Calculations on tin substituting for indium in In2SrP2 (space group R-3m) (1 in every 14 substituted) with LDA (remark: doubtful: it includes the strain energy of another functional's geometry) yield a substitution energy E_sub of 0.9 eV.
Calculations on phosphorus substituting for selenium (next to 4 Hg) in Hg3MgSe2Te2 (space group Pmm2) (1 in every 8 substituted) with mBEEF yield a substitution energy E_sub of 1.3 eV.
With SOGGA, we obtain for lead substituting for palladium in PdSe2 (space group Pa-3) (1 in every 8 substituted) (remark: doubtful) a substitution energy E_sub of 1.2 eV.
With SCAN, we obtain for lead substituting for aluminum in B8 AlAs (1 in every 18 substituted) (remark: doubtful: it includes the strain energy of another functional's geometry) a substitution energy E_sub of 2.0 eV.
With PBEsol, we obtain for sulfur substituting for carbon in alpha-AlTi3C2 (1 in every 16 substituted) a substitution energy E_sub of -0.2 eV.
With HSE06, we obtain for Ti substituting for V in V2AlC MAX phase (space group P63/mmc) (1 in 16) a substitution energy E_sub of -0.4 eV.
With LDA, we obtain for gallium substituting for hafnium in 1T-HfS2 (space group P-3m1) (1 in every 9 substituted) (remark: doubtful: it includes the strain energy of another functional's geometry) a substitution energy E_sub of 4.5 eV.
Calculations on barium substituting for strontium (site 2 of 2) in Cu2Sr5O8 (space group I4/mmm) (1 in every 15 substituted) with PBEsol yield a substitution energy E_sub of 0.6 eV.